compound  symmetry  case  method  remark  result
W  Im-3m, no. 229  freestanding (100) thin film (t = 3.01 nm), 19 atomic layers  r²SCAN  this method missed its lab check on elements' work functions  work function 4.07 eV
amorphous indium zinc oxide with an atomic In:Zn ratio of 1:1  -  O atom (bonded to 3 In and 1 Zn; 3.00 Å from the defect) at an O vacancy holding two H (charge 0; as two H on metals; the missing O was bonded to 3 In and 1 Zn; nearest metals Zn at 1.9 Å, In at 2.1 Å, In at 2.2 Å, In at 2.7 Å and Zn at 3.2 Å)  LAK on r2SCAN geometries  such values missed their lab check; a learned potential made the glass  C_Q (e²qQ/h) of ¹⁷O -2.61 MHz
LaF3 (0001) surface  -  reaction La* + 3 F* + 2 iPrOH(g) → La vacancy + LaF(OiPr)2(g) + 2 HF(g) at a top La atom (originally bonded to 9 F), 1.33 nm² cell  HSE06-D3(BJ)//r2SCAN+rVV10  r2SCAN+rVV10 missed its lab check on which materials etch  overall energy of reaction per atom etched 7.04 eV
α-cristobalite SiO2(101) slab terminated by 4.9 single Si–OH groups per nm² of surface  -  etch step (*O)2SiF2 + CF4(g) → (*O)SiF3 + *OCF3 (CF4 breaking the Si-O back bond; once the site has reacted with 1 HF), 1.63 nm² cell  r2SCAN+rVV10  -  Si-F distance at the transition state (a bond that the reaction forms) 1.71 Å; O-C distance at the transition state (a bond that the reaction forms) 2.47 Å; scissile F–C bond length in the transition structure 2.27 Å; scissile Si–O bond length in the transition structure 1.74 Å
a-InGaZnO4 model prepared by cooling at 3 K/ps  -  In atom (bonded to 6 O; to 5 O without the defect; 2.86 Å from the defect) at interstitial H (charge -1; as a hydroxyl; nearest metals Zn at 2.5 Å, Ga at 2.7 Å, Ga at 2.8 Å, Zn at 2.8 Å and In at 2.9 Å)  r²SCAN  such values missed their lab check, which had only other elements; a learned potential made the glass; metals trap two of the electrons, and in HSE06 such forms are almost never as stable as charge +1  ¹¹⁵In C_Q 66 MHz; EFG tensor asymmetry 0.88
interstitial H in amorphous In-Sn-Zn oxide (In:Sn:Zn = 3:1:2)  -  charge +1, as a hydroxyl whose O is bonded to Sn at 2.10 Å, In at 2.18 Å, Zn at 2.28 Å, with the next O 1.62 Å from H  r²SCAN  a learned potential made the glass; this method's wavenumbers just missed their lab check  ν_O-H (harmonic) 3089 cm^-1; O–H bond distance 0.993 Å; Bader net charge on hydrogen 0.60 e
MgO  -  C replacing O (CO), charge -1, spin 1/2, about D3d symmetry, nucleus: Mg with 5 O at 2.10 to 2.17 Å and 1 C at 2.11 Å, 2.11 Å from the atom with the most spin, mean of 6 alike  r2SCAN on HSE06 geometries  the isotropic part lacks core polarization  isotropic part of the ²⁵Mg hyperfine tensor -6.83 MHz; magnesium-25 anisotropic HFCC b defined by A∥ = a_iso + 2b -1.37 MHz
isolated system of one neutral chromium atom and one neutral xenon atom  -  lowest electronic state found, relative to the separate atoms  scalar-relativistic PBE0  not checked against measurements  E_int at R = 2.2 Å 2.040 eV; E_int at R = 2.4 Å 0.976 eV; E_int at R = 2.6 Å 0.482 eV; E_int at R = 2.8 Å 0.247 eV; E_int at R = 3 Å 0.130 eV; E_int at R = 3.25 Å 0.058 eV